First-principles data

Calculations on NbV3S8 (niobium vanadium sulfide) in Imm2 with HSE06+D3(BJ) (remark: doubtful: it includes the strain energy of another functional's geometry) yield a formation energy per atom of -1.2 eV atom⁻¹.
With DFT-HSE06, we obtain for Mg2Pd2Ga3 intermetallic in C2/m (remark: doubtful: it includes the strain energy of another functional's geometry) a formation energy per atom of -0.6 eV atom⁻¹.
With DFT-PBEsol, we obtain for the Co_Cu defect (site 1 of 3) in Mg2HfCu9 intermetallic in R-3m (on 1 of 36 sublattice sites) (remark: doubtful) a total spin magnetic moment of the cell of 0.242 Bohr magnetons and a largest on-site spin moment of 0.321 Bohr magnetons.
Calculations on the (10-10) facet of Sc3RhPd2Ga3 intermetallic in P-62m (film thickness 19.0 Å) with DFT-r2SCAN yield a theoretical electronic band gap of 0.0 eV.
With DFT-PBEsol, we obtain for BaSr2RuO5 (barium strontium ruthenium oxide) in Imm2 a mass density of 6.078 g cm⁻³, an average distance from each atom to its closest neighbor of 2.197 Å, an a-axis lattice constant of 3.730 Å, a lattice parameter b of 5.963 Å, a unit-cell parameter c of 12.13 Å and a mean interatomic distance between barium and its 7 nearest neighbouring atoms of 2.625 Å.
With PBEsol+DMFT, we obtain for CuSbSe in P2_13 a max. long-lived d moment (PM state) of 0.006 Bohr magnetons and a largest instantaneous d-electron local moment of 0.408 Bohr magnetons.
With r2SCAN+rVV10, we obtain for AgFeF4 in Cmcm (remark: not the ground state) a largest on-site spin moment of 4.146 Bohr magnetons.
Calculations on the (11-20) facet of CoPt intermetallic in R3m (film thickness 6.7 Å) with DFT-PBEsol yield a surface energy σ of 2.3 J/m2.
Calculations on the (100) surface of ZnIn2SnSb4 in I-42m (16.0 Å film) with DFT-r2SCAN yield a theoretical electronic band gap of 0.5 eV.
With r2SCAN+rVV10, we obtain for the v_Ga⁰ defect (site 2 of 2) in Ga4GeN6Zn in Cm (36 atoms/cell) (remark: doubtful) a theoretical widest DOS gap near the Fermi level E_F of 0.270 eV.
With DFT-PBEsol, we obtain for MnTi2S4 (manganese titanium sulfide) in C2/m a wavenumber of the lowest-lying optical phonon at the Brillouin zone centre (negative if imaginary) of 153.6 cm-1.
With DFT-r2SCAN, we obtain for the (001) facet of PtBiSb (platinum bismuth antimonide) in P2_13 (film thickness 13.2 Å) a DOS within ~0.2 eV of E_F of 0.280 states/eV per atom.
Calculations on the (10-10) facet of Sr2MgNiIn6 intermetallic in P-3m1 (film thickness 17.9 Å) with SevenNet-0 (machine-learned potential) yield a surface energy σ of 0.4 J/m2.
With N12, we obtain for Na4InBr5 (sodium indium bromide) in I4/m (remark: doubtful) a conduction-band effective mass of 0.48 m₀.
Calculations on the (100) surface of Sc2Zn in Pnma (9.2 Å film) with DFT-r2SCAN yield an average distance from each atom to its closest neighbor of 2.767 Å, a z_max − z_min of the slab's atomic positions of 8.831 Å and a shortest interatomic distance of 2.700 Å.
Calculations on ordered Ga0.4Al0.6P in Cm with LAK yield a theoretical widest DOS gap near the Fermi level E_F of 2.230 eV and a theoretical E_LUMO − E_HOMO of 2.230 eV.
Calculations on LaPdAuIn intermetallic in R3m with DFT-r2SCAN yield a formation energy per atom of -0.8 eV atom⁻¹.
With OFR2, we obtain for Ti5Ge3 (titanium germanide) in P6_3/mcm a DOS within ~0.4 eV of E_F of 0.723 states/eV per atom.
With DFT-r2SCAN, we obtain for Sr substituting for Zr in Ruddlesden-Popper Ba2ZrO4 in I4/mmm (1 in 5) a total spin magnetic moment of the cell of 2 Bohr magnetons and a largest on-site spin moment of 0.447 Bohr magnetons.
Calculations on the Ti_Sc defect (next to 5 Cl and 1 Co) in Sc7CoCl12 (scandium cobalt chloride) in R-3 (on 1 of 14 sublattice sites) with DFT-PBEsol yield an energy of substitution of 1.1 eV.
Calculations on an ultrathin sheet of S2Sb4SeTe3 in Cm (1-layer) with r2SCAN+D3(BJ) (remark: doubtful) yield a VBM depth below vacuum of 6.0 eV.
Calculations on the v_Cr⁰ defect in Cr2Ir9Ni intermetallic in P4/mmm (48 atoms per supercell, pure elements as reference) with DFT-PBEsol yield a ΔE_f of 3.1 eV.
Calculations on Hf4ZrCu intermetallic in P4/mmm with MACE-MPA-0 (machine-learned potential) (remark: without LO-TO splitting) yield a highest Γ-point phonon frequency of 126 cm-1.
Calculations on the (110) facet of ordered K0.2Na0.8I in I4/mmm (film thickness 9.8 Å) with MS-PBEl yield a VBM depth below vacuum of 5.9 eV.
Calculations on a neutral H interstitial in Ca2MnPd9 in P4/mmm (24-atom cell) with PBEsol+DMFT yield a max. long-lived d moment (PM state) of 4.025 Bohr magnetons and a largest instantaneous d-electron local moment of 4.102 Bohr magnetons.
With optB86b-vdW, we obtain for Au substituting for Mg in Mg2Pb5Se7 in P-1 (1 in 4) (remark: doubtful: it includes the strain energy of another functional's geometry) an energy of substitution of 3.2 eV.
With PBEsol+U+SOC, we obtain for cubic perovskite AlO3Pr a theoretical electronic band gap of 2.8 eV.
Calculations on the (010) facet of PtAg intermetallic in Pmmn (film thickness 9.4 Å) with DFT-r2SCAN (remark: doubtful: the cells may differ in a second way, such as a distortion that only some of them made, so their differences needn't come from the stated change) yield an E_vac − E_F of 5.0 eV.
With DFT-HSE06, we obtain for Ba3Sr3Sn2Te8 (barium strontium tin telluride) in Pm a mean interatomic distance between barium and its 6 nearest neighbouring atoms of 3.418 Å and a mean interatomic distance between strontium and its 6 nearest neighbouring atoms of 3.407 Å.
With DFT-PBEsol, we obtain for Pd3Cu in Pm-3m a wavenumber of the lowest-lying optical phonon at the Brillouin zone centre (negative if imaginary) of 155.2 cm-1.
With DFT (LDA), we obtain for Ca3Y in P4/nmm a DOS within ~0.2 eV of E_F of 1.429 states/eV per atom.
With OFR2, we obtain for the B_i⁰ defect in WPdNi2Ge2 (tungsten palladium nickel germanide) in P4mm (24 atoms/cell) a DOS within ~0.4 eV of E_F of 0.642 states/eV per atom.